formula; space group; case; functional; remark; result
amorphous Ga₂O₃; -; Ga atom (bonded to 4 O at 1.83 to 1.85 Å), melt-quench model no. 6, without defects; HSE06 on r²SCAN geometries; "such values missed their lab check; a learned potential made the glass; the sign means little, as η is near 1"; quadrupole coupling C_Q of ⁷¹Ga -14.2 MHz
a-CaMgSi₂O₆; -; one H2 molecule, at one cell's bottleneck, in a ring of 1 Mg, 4 Si and 5 O atoms, centred 1.88 Å from the nearest atom of the undisturbed glass, closest contact H to Mg 1.98 Å; r²SCAN+rVV10; "not checked against measurements; a learned potential made the glass; bonds of the glass change; a lower path may be missing"; "barrier to permeation (highest point of the easiest path through the glass, relative to the free gas) 0.98 eV; barrier to diffusion (highest point of the easiest path through the glass, relative to the lowest site) 0.97 eV; zero-point correction to the barrier to permeation 0.22 eV"
Al₂Pt; Fm-3m; CaF2-type, under uniaxial tensile stress along [210]; r2SCAN meta-GGA; past the first instability in r2SCAN; "true tensile stress (at 10% tensile strain) 11.1 GPa; true tensile stress (at 12.5% tensile strain) 13.4 GPa; true tensile stress (at 15% tensile strain) 15.9 GPa; true tensile stress (at 17.5% tensile strain) 18.6 GPa; true tensile stress (at 20% tensile strain) 20.9 GPa; true tensile stress (at 22.5% tensile strain) 23.0 GPa"
m-Hf₀.₅Zr₀.₅O₂ (110) slab in vacuum (P21/c, 8 cation layers); -; cations ordered in alternating Hf and Zr planes, 1 NH₃ per surface, in-plane cell area 38 Å²; one-shot HSE06 on r²SCAN+rVV10 orbitals and geometries; "this method missed its lab check; sensitive to the arrangement of H; the k-mesh can miss a band edge"; "ionisation energy (from the bulk band edge, face with the higher vacuum level) 5.67 eV; ionisation energy (from the bulk band edge, face with the lower vacuum level) 5.50 eV"
amorphous oxide of In and Zn in the atomic ratio 1:2; -; "Zn atom (bonded to 4 O; 3.76 Å from the defect) at an O vacancy with one H 2.9 Å away (charge -1; as H on metal; the missing O was bonded to 4 Zn; the metals nearest to the vacant site are Zn at 1.5 Å, Zn at 1.6 Å, Zn at 1.8 Å, Zn at 2.3 Å and Zn at 3.2 Å)"; r2SCAN meta-GGA; "such values missed their lab check; a learned potential made the glass; it may ionize in a larger cell; metals trap two of the electrons, and in HSE06 such forms are almost never as stable as charge +1"; "quadrupole coupling C_Q of ⁶⁷Zn 13.2 MHz; field-gradient asymmetry η 0.48"
Al7BN8; Cm; Ce on B's site, an ordered alloy; HSE06 hybrid DFT; not checked against measurements; highest stable charge 1 e
dried amorphous SiO2, with strained, exposed Si and 1.4 free OH per nm²; -; reaction O-H* + WF6 → O-WF5* + HF (first ligand exchange), in-plane supercell area of 1.45 nm²; r²SCAN+rVV10; "not checked against measurements; one patch of a glass that a learned potential made"; "reaction energy (from the separated reactants to the separated products) -0.25 eV; reaction energy (from the separated reactants to the adsorbed products, before desorption) -0.79 eV; desorption energy of the gaseous product 0.54 eV"
Al₃Ni₂; P-3m1; vacancy-mediated migration of cobalt, substitutional on the Ni site, paired with a Ni vacancy, chemical potentials limited by the elemental phases or spontaneous vacancy formation, competing compounds neglected; optB86b-vdW on r²SCAN geometries; "the same calculation in r2SCAN missed its lab check; diffusion in real samples may be far faster"; "activation energy of diffusion with equilibrium vacancies (Ni-rich) 4.64 eV; activation energy of diffusion with equilibrium vacancies (Al-rich) 3.09 eV"
C; Fd-3m; defect pair of a substitutional oxygen dopant and a substitutional sulfur dopant, charge +1, spin 1/2, about Cs symmetry, nucleus: C with 3 C at 1.48 to 1.50 Å, with the most spin; HSE06 hybrid DFT; -; "principal ¹³C hyperfine value (smallest in size) 97.8 MHz; principal ¹³C hyperfine value (middle in size) 98.3 MHz; principal ¹³C hyperfine value (largest in size) 329 MHz; core-polarization part of the isotropic ¹³C hyperfine coupling -91.8 MHz"
clean (111) surface of Cu₂O; -; "surface Cu atom (bonded to H and O, and to 2 Si of the adsorbate; 0.1 Å below the adsorbate-free surface's top heavy atom) beside reacted Si2H6 (split into SiH3 (on Cu and O) and SiH3 (on Cu)), areal coverage of 0.81 per square nanometer"; PBEsol ΔSCF on r²SCAN+rVV10 geometries; "its lab check passed, but had no case like this; another termination may be more stable; the surface is metastable, as it has a lower form; includes a rearrangement of the slab; its calibration, in a metal, may not carry over; other products may be lower; less sure for a transition metal in a compound"; core-level Cu 2p3/2 binding energy (from the vacuum level of the adsorbate-free surface, calibrated to one measured line) 938.33 eV
a-InGaZnO (In:Ga:Zn = 2:1:3); -; O atom (neighbours Zn at 2.10 Å (which has 5 O), In at 2.19 Å (5 O), In at 2.21 Å (5 O), In at 2.48 Å (6 O), In at 2.53 Å (6 O)), quenched structure 7, no defects, broadening of 1 eV, energy axis shifted so the ZnO peak matches experiment; r²SCAN with half a core hole; "such values missed their lab check; a learned potential made the glass"; "onset of the O K-edge absorption (where the cross-section reaches 0.25 Mb) 531.42 eV; centroid of the O K-edge absorption (over 528 to 548 eV) 537.93 eV; peak energy of the O K-edge absorption (1st of 2 peaks) 533.2 eV; peak energy of the O K-edge absorption (2nd of 2 peaks) 538.1 eV"
amorphous oxide of Ga and Zn in the atomic ratio 1:1; -; O atom (bonded to 2 Ga and 1 Zn at 1.80 to 1.95 Å), melt-quench model no. 6, without defects; r2SCAN meta-GGA; "such values missed their lab check; a learned potential made the glass"; "quadrupole coupling C_Q of ¹⁷O 5.00 MHz; field-gradient asymmetry η 0.75"
amorphous GeSe2; -; reaction Ge-Se + HF → Ge-F + H-Se of one molecule with one Ge-Se bond, mean over 3 typical bonds; PBE0-D3(BJ) on r²SCAN+rVV10 geometries; "barely checked against measurements; a learned potential made the glass; probably about 0.2 eV too low, to judge by coupled cluster on molecules; a higher saddle may lie on the way; at some sites it includes a lasting rearrangement of the glass"; transition-state energy (relative to the free gas and the empty glass) 1.17 eV
a-InGaZnO (In:Ga:Zn = 1:3:2); -; "Ga atom (bonded to 5 O; to 4 O without the defect; 3.35 Å from the defect) at an O vacancy holding two H (charge 0; as two H on metals; the missing O was bonded to 1 Ga and 3 Zn; nearest metals Zn at 1.7 Å, Zn at 2.0 Å, Ga at 2.3 Å, Zn at 2.9 Å and Ga at 3.2 Å)"; r2SCAN meta-GGA; "such values missed their lab check; a learned potential made the glass"; "quadrupole coupling C_Q of ⁷¹Ga 21.3 MHz; field-gradient asymmetry η 0.61"
anatase TiO₂; -; scandium replacing titanium, net spin moment: 1 μB for charge 0, 0 μB for charge -1; HISS; "the same atoms are lower as another defect; such values missed their lab check"; vertical emission energy if radiative (electron capture at charge 0) 1.41 eV
Sr/W co-substituted Pca2₁ Hf₀.₅Zr₀.₅O₂ (Sr on 3.12% of cation sites, W on 3.12% of cation sites); -; fully relaxed, one Hf₁₅Zr₁₅SrWO₆₄ SQS, lowest unconstrained polarization switching pathway found for 32 f.u.; r²SCAN+rVV10; "not checked against measurements; its saddle is one of uniform reversal"; switching barrier 31.1 meV per formula unit
amorphous oxide of Ga and Zn in the atomic ratio 5:1; -; O atom (bonded to 3 Ga at 1.84 to 2.01 Å) (the lower in coupling of 2 such), melt-quench model no. 8, without defects; r2SCAN meta-GGA; "such values missed their lab check; a learned potential made the glass"; "quadrupole coupling C_Q of ¹⁷O 3.67 MHz; field-gradient asymmetry η 0.61"
amorphous HfO2 on amorphous SiO2; -; "Si atom (bonded to 4 O at 1.61 to 1.67 Å; 2.6 Å from the defect's centre; 0.2 Å into the amorphous HfO2 from the interface) at interstitial H (charge +1; 0.9 Å into the amorphous SiO2 from the interface) in a stack"; HSE06 ΔSCF; "atoms' shifts narrowly missed their lab check; one small model of the interface; the frozen core made Si's shifts 12% too large in test molecules"; core-level Si 2p binding-energy shift (relative to the same atom without the defect) 0.39 eV
the gas-phase dissociative electron attachment e⁻ + Co(NH2)(iPr-amd) → Co(NH2)⁻ + iPr-amd; -; iPr-amd: N,N'-diisopropylacetamidinato; B2GP-PLYP-D3(BJ)//ωB97X-D3(BJ); not checked against measurements; thermochemical threshold energy at 0 K 3.34 eV
amorphous InGaZnO4 of low density (5.53 g/cm³); -; "O atom (bonded to 2 In and 1 Ga; 2.78 Å from the defect) at an O vacancy with one H 3.2 Å away (charge -1; as H on metal; the missing O was bonded to 3 In and 1 Ga; the metals nearest to the vacant site are Zn at 1.4 Å, In at 1.8 Å, In at 2.3 Å, Ga at 3.0 Å and Ga at 3.5 Å)"; HSE06 on r²SCAN geometries; "such values missed their lab check; a learned potential made the glass; metals trap two of the electrons, and in HSE06 such forms are almost never as stable as charge +1; includes a lasting rearrangement of the glass; the sign means little, as η is near 1"; quadrupole coupling C_Q of ¹⁷O -4.82 MHz
beta-Si₃N₄; -; defect pair of phosphorus replacing silicon and phosphorus replacing silicon, net spin moment: 0 μB for charge 0, 1 μB for charge -1; r2SCAN meta-GGA; "it has rearranged away from the named sites; one charge is never the lowest (negative U); from an extrapolated curve; such barriers missed their lab check, and real ones can be far lower"; "classical capture barrier from the configuration-coordinate curves (electron capture at charge 0) 0.11 eV; Marcus capture barrier (electron capture at charge 0) 0.11 eV; Marcus capture barrier (hole capture at charge -1) 0.80 eV"
Al(CH₃)₃* dissociation into Al(CH₃)₂* and CH₃* on Mo(321) with 3.6 preadsorbed N(CH₃)₂ per nm²; -; in-plane cell area 1.11 nm²; harmonic transition-state theory on rev-vdW-DF2; "this method missed its lab check on clean surfaces' barriers; the layer rearranges into a higher form than its reference, and a lower one may exist; an adsorbed state may be short-lived; it may split as it lands; may be too fast, as any rise to the separated fragments isn't counted"; "log10 of the forward rate constant in s⁻¹ (200 °C) 12.5; log10 of the forward rate constant in s⁻¹ (300 °C) 12.6; log10 of the forward rate constant in s⁻¹ (400 °C) 12.7"
clean W(110) surface; -; "surface W atom (bonded to 10 W, and to W of the adsorbate; level with the adsorbate-free surface's top heavy atom) beside the adsorbed product of the step WF5* → WF4* + F* (earlier: WF6 dissociates at its bond to F), areal coverage of 0.88 per square nanometer"; r²SCAN ΔSCF on r²SCAN+rVV10 geometries; "its lab check passed, but had no case like this; the product may have lower forms"; "core-level W 4f7/2 binding energy (from the Fermi level, calibrated to one measured line) 31.05 eV; core-level W 4f7/2 binding-energy shift (relative to the substrate's own line) -0.34 eV; initial-state part of the W 4f7/2 shift (relative to the substrate's own line) -0.34 eV; final-state (screening) part of the W 4f7/2 shift (relative to the substrate's own line) 0.00 eV"
amorphous oxide of Ga and Zn in the atomic ratio 2:1; -; "Ga atom (bonded to 4 O; 3.79 Å from the defect) at an O vacancy (charge +2; the missing O was bonded to 2 Ga and 1 Zn; nearest metals Zn at 2.2 Å, Ga at 2.7 Å, Ga at 3.3 Å, Ga at 3.5 Å and Zn at 3.5 Å)"; HSE06 on r²SCAN geometries; "such values missed their lab check; a learned potential made the glass"; quadrupole coupling C_Q of ⁷¹Ga 23.1 MHz